DFT results

formula; symmetry; case; theory; result
1T-PtS₂; -; Ta_Pt defect, substituted fraction x = 1/9; r2SCAN+rVV10; "lattice constant a 3.533 Å; lattice constant c 5.357 Å; mean distance from the doped site to its 6 nearest neighbours 2.485 Å; change in volume per atom 3.048 %"
Y₂ZnAl; Fm3̄m, cubic; -; r2SCAN; "lattice constant a 7.183 Å; density 4.841 g/cm³; mean distance to the nearest neighbour 3.110 Å; shortest distance between two atoms 3.110 Å"
BiGaO₃; P1̄, triclinic; -; r2SCAN; "lattice constant a 5.128 Å; lattice constant b 5.128 Å; lattice constant c 7.416 Å"
L12 PdCu3; Pm-3m; Sb substituting for Pd, 1 in 8; r2SCAN; "lattice constant a 3.692 Å; mean distance from the doped site to its 12 nearest neighbours 2.665 Å; change in volume per atom 1.625 %"
TaW₃S₂Se₆; P6̄m2, hexagonal; P_Se defect (site 1 of 3), substituted fraction x = 1/18; r2SCAN+D3(BJ); "lattice constant a 3.297 Å; lattice constant c 25.74 Å; mean distance from the doped site to its 3 nearest neighbours 2.420 Å; change in volume per atom -0.226 %"
Rb₂CdSe₂O₆; R3̄m, rhombohedral; Bi_Se defect, substituted fraction x = 1/6; HSE06; "lattice constant a 5.872 Å; lattice constant c 19.89 Å; mean distance from the doped site to its 3 nearest neighbours 1.993 Å; change in volume per atom 3.078 %"
Cr₂₃C₆; Fm3̄m, cubic; Cd_Cr defect (4-fold site), substituted fraction x = 1/23; r2SCAN; "lattice constant a 10.56 Å; mean distance from the doped site to its 4 nearest neighbours 2.683 Å; change in volume per atom 2.316 %"
SrNiH₆; R3̄m, rhombohedral; -; HSE06; "lattice constant a 4.702 Å; lattice constant c 11.83 Å; density 3.350 g/cm³; mean distance to the nearest neighbour 1.625 Å; shortest distance between two atoms 1.483 Å"